Calculated properties

Compound; Space group; Case; Theory; Remark; Mean electron effective mass [electron masses]
Mn2SeTe; Cm; -; PBEsol; -; 1.62
TiSiO4; F-43m; at 6 GPa; WC; -; 3.28
rhombohedral CuAlO2; R3m; at a pressure of 4.5 GPa; PBE; -; 0.45
monoclinic Tl2CO3; C2/m; +1.5% equibiaxial strain in (010); PBEsol; -; 0.52
monoclinic CuBiBr2I2; P2/m; at a pressure of 1.5 GPa; LDA+U; -; 0.40
orthorhombic LaInO3; Pnma; uniaxial strain ∥ [010]: +1.5%, transverse dimensions constant; PBE; -; 0.47
tetragonal Pb2WTeO8; I-4; -; PBEsol; -; 1.40
tetragonal LaSi2TaO8; I-4m2; -; PBE; doubtful; 2.37
cubic K2PdF6; Fm-3m; -; LDA (VWN); -; 1.96
monoclinic CdSnSi2O6; C2/c; -; PBEsol; -; 1.98
NaLi2CuZrSe4; P-42m; -; PBEsol; -; 0.85
monoclinic PbMg5S2Se4; Cm; -; r2SCAN+rVV10; -; 0.72
LuYAl2O6; P4/mmm; on the lattice of LaYAl2O6; r2SCAN; -; 0.49
Pb3F5I; Cmc21; -; PBEsol; -; 0.81
orthorhombic BaSnTi2O6; Amm2; -; r2SCAN; -; 0.96
orthorhombic CdZnMn4O8; F222; -; LDA+U; -; 1.02
cubic SbRb3; -; -; PBE+D3(BJ); -; 0.12
cubic perovskite LaAlO3; -; -; PBE; -; 0.56
orthorhombic Al8AsPSb6; Amm2; -; mBJ; -; 0.27
rhombohedral Mg2GeSiO6; R3; -; AM05; -; 0.41
monoclinic TaNb2VO10; Pm; uniaxial strain ε = +1% along [010]; PBEsol; -; 1.82
HfSiO4; P-421m; at 10 GPa; GLLB-SC; -; 2.21
rhombohedral RbGeI3; R3m; -; PBEsol; doubtful: the gap is so narrow that the bands may be inverted; 0.14
rhombohedral Sr2BN2Br; R-3m; -3% equibiaxial strain in (0001), other strain components zero; revPBE+D3(BJ); -; 0.40
CaYScO4; I4mm; -; mBJ; -; 0.82
Na2Si2O5; Ccc2; -; PBE; -; 0.51
AgSeVO5; Pbcm; +0.75% biaxial strain in the (100) plane; PBEsol; doubtful; 0.87
monoclinic HfSnTe2Se2; C2; uniaxial strain ε = +1.5% along [100]; PW91; -; 0.60
antifluorite Be2C; -; uniaxial strain ε = -0.75% along [111]; TPSS; -; 0.29
tetragonal ordered Sn0.1Si0.4Ge0.5; I-4; uniaxial strain ε = -1.6% along [001]; GLLB-SC; -; 0.27
rhombohedral InGa2AlS6; R3; -; LDA; -; 0.11
HfZrP2Br2; -; sheet; PBEsol; doubtful; 2.34